Calculations on a vacuum-separated Hf0.5Zr0.5O2 (010) slab containing 6 cation planes and constructed from the non-centrosymmetric orthorhombic structure (space group Pca2_1) (c is the polar axis, cation planes alternate between Hf and Zr, in-plane strain -3% (biaxial), nothing adsorbed) with r2SCAN+rVV10 (remark: the same calculation in HSE06 missed its lab check; the k-mesh can miss a band edge) yield an ionisation energy (from the bulk band edge, mean of both faces) of 7.95 eV.
Calculations on a Zn atom (bonded to 4 O; 3.32 Å from the defect) at interstitial H (charge -1; as a hydroxyl; nearest metals Zn at 2.5 Å, Ga at 2.9 Å, In at 2.9 Å, Ga at 2.9 Å and In at 3.0 Å) in amorphous In-Ga-Zn oxide (In:Ga:Zn = 3:1:2) with DFT-r2SCAN (remark: not checked against measurements; a learned potential made the glass; it may ionize in a larger cell; metals trap two of the electrons, and in HSE06 such forms are almost never as stable as charge +1; without the cell's charged background, about 0.2 eV higher per unit of positive charge; with the core hole its sign may differ) yield an initial-state Zn 1s binding-energy shift (relative to its element's mean in the defect-free film) of 0.29 eV and an initial-state Zn 1s binding-energy shift (relative to the same atom without the defect) of 0.37 eV.
Calculations on diethyl sulfide adsorbed on pristine (100) surface of TiN (lateral cell area: 1.16 nm²) with r2SCAN+rVV10 yield a change in the cell's dipole moment on adsorption (positive if its positive end points outward) of 0.35 e Å, a change in work function on adsorption of -0.56 eV, a zero-point correction to the adsorption energy of 0.01 eV and a harmonic entropy of adsorption (250 °C, 1 bar) of -165 J/(mol K).
Calculations on the gas-phase reaction AlH3(NHMe2) → AlH3 + HNMe2 with a collision-limit estimate on r2SCAN-D4//PBE0-D3(BJ) (remark: not checked against measurements) yield a log10 of an upper bound on the high-pressure rate constant in s⁻¹ (200 °C) of 2.2, a log10 of an upper bound on the high-pressure rate constant in s⁻¹ (300 °C) of 4.8 and a log10 of an upper bound on the high-pressure rate constant in s⁻¹ (400 °C) of 6.6.
Calculations on H diffusion along the coincidence interface of Ru(0001) with Ti-terminated TiN(111) (16:13 surface unit cells, twist angle 13.9°, in-plane strain in TiN of 0.3% and 0.3%) with DFT-r2SCAN (remark: this method missed its lab check; an idealized interface) yield a migration barrier of the interstitial H (along [2-1-10]) of 0.66 eV and a migration barrier of the interstitial H (along [01-10]) of 0.66 eV.
Calculations on the gas-phase ligand exchange Ru(EtCp)2 + Al(CH3)3 → Ru(EtCp)(CH3) + Al(EtCp)(CH3)2 with ωB97X-D3(BJ) yield a transition-state entropy at 298 K and 1 bar (relative to the separated reactants, singlet path, step 1 of 2) of -192.1 J/(mol K) and a zero-point contribution to the transition-state enthalpy (relative to the separated reactants, singlet path, step 1 of 2) of 2.4 kJ/mol.
Calculations on an O atom (bonded to 2 In and 1 Ga at 1.84 to 2.19 Å) in amorphous InGaZnO4 of low density (5.24 g/cm³) (defect-free, quenched sample 8) with LAK on r2SCAN geometries (remark: such values missed their lab check; a learned potential made the glass) yield a quadrupole coupling C_Q of ¹⁷O of 4.20 MHz.
Calculations on SrTiO3 in the perovskite structure with 1 La and 1 Sc substituting for Sr and Ti, respectively, per 8 f.u. (one quasi-random cell, stress-free, space group R3, pseudocubic axes a ≤ b ≤ c) with DFT-PBEsol (remark: the same calculation in r2SCAN+rVV10 missed its lab check; the cell is polar, so this may be a frozen ferroelectric's response; omits the quantum motion that keeps real SrTiO3 non-polar) yield a soft-mode frequency along a of 138 cm-1, a soft-mode frequency along b of 138 cm-1, a soft-mode frequency along c of 138 cm-1, a soft-mode share of the ionic permittivity along a of 0.31, a soft-mode share of the ionic permittivity along b of 0.31 and a soft-mode share of the ionic permittivity along c of 0.31.
Calculations on O-site Te in monoclinic hafnia (3-fold Hf-coordinated O site, mean distance 2.08 Å, total magnetic moment 0 μB for q = 0 and 1 μB for q = -1) with DD-r2SCAN (remark: from an extrapolated curve; such values missed their lab check) yield a relaxation energy (charge -1, from the geometry of charge 0) of 0.77 eV and a Huang Rhys factor (charge -1, from the geometry of charge 0) of 22.
With RPBE on rescaled rev-vdW-DF2 geometries, we obtain for Sb substituting for one Co atom at a depth of 3.0 Å in Co/Si-terminated CoSi(100) (remark: the same calculation in rev-vdW-DF2 missed its lab check on pure metals; run without spin, though it may be magnetic; metastable, as a structure with a displaced host atom lies over 1 eV lower; reference state: metastable, as a structure with a displaced host atom lies over 1 eV lower) a segregation energy (from the like site 4.3 Å deep, negative if this site is favored) of -0.91 eV.
With DD-PBE0 + transition-state theory with r2SCAN prefactors, we obtain for oxygen vacancy in amorphous indium–gallium–zinc oxide (In:Ga:Zn atomic ratio 5:1:6) (162-atom supercell, sample 1) (remark: a learned potential made the glass; not checked against measurements; the highest saddle's energy is only estimated) an activation energy of the defect's diffusivity (charge +2, 100 to 400 °C) of 1.18 eV and a log10 of the diffusivity's Arrhenius prefactor in cm²/s (charge +2, 100 to 400 °C) of -1.4.
Calculations on Si-site P next to a N interstitial defect in 4H-silicon carbide (4H polytype, charge 0, on the Si site with 4 C at 1.89 to 1.90 Å, atom: C with 1 N at 1.42 Å and 3 Si at 1.84 to 1.85 Å, 1.4 Å from the defect) with r2SCAN ΔSCF (remark: such values missed their lab check) yield a core-level C 1s binding-energy shift (relative to the same site in the perfect crystal) of 0.35 eV, a core-level C 1s binding-energy shift (relative to the mean over C's sites in the perfect crystal) of 0.37 eV, an initial-state part of the C 1s shift (relative to the same site in the perfect crystal) of 0.20 eV and a final-state (screening) part of the C 1s shift (relative to the same site in the perfect crystal) of 0.15 eV.
Calculations on trigonal Al3Cu2 (P-3m1) (r2SCAN lattice parameters and atomic positions) with HSE06 + Boltzmann transport with a constant mean free path (remark: the same calculation in r2SCAN missed its lab check) yield an apparent carrier density from the size of the mean Hall coefficient at 295 K of 2.44 ×10²² cm⁻³ and a Hall mobility at 295 K per nm of mean free path of 1.86 cm²/(V s).
Calculations on Dy-site B in bixbyite dysprosia (lattice site of multiplicity 8 and Wyckoff letter a, bonded to 6 O, bond lengths averaging 2.28 Å) with DFT-r2SCAN (remark: this charge state isn't settled) yield a distance from the B atom to its nearest neighbour, O (charge 0) of 1.40 Å, a displacement of the B atom from the lattice site (charge 0) of 1.21 Å, a distance from the B atom to its nearest neighbour, O (charge -1) of 1.38 Å and a displacement of the B atom from the lattice site (charge -1) of 1.23 Å.
With DFT-PBEsol, we obtain for a 2-atom tungsten nucleus on the clean TaC(100) surface (lowest-lying isomer found, unreacted with the support) (remark: the same calculation in r2SCAN+rVV10 missed its lab check) a binding energy per atom against isolated adatoms (positive if bound) of 1.30 eV, an energy to detach one atom as an isolated adatom of 2.60 eV, an energy per atom relative to the bulk metal of 2.71 eV and a binding energy per atom against free atoms (positive if bound) of 6.43 eV.
Calculations on the gas-phase dissociative electron attachment e⁻ + TeCl(NEtMe) → TeCl + NEtMe⁻ with B2GP-PLYP-D3(BJ)//ωB97X-D3(BJ) (remark: not checked against measurements) yield a thermochemical threshold energy at 0 K of 1.43 eV.